DFT results

r2SCAN+rVV10 run on MnS6F2 in C2/m, free-standing 2D crystal, 1L (remark: not the ground state) finished: electron affinity = 4.06 eV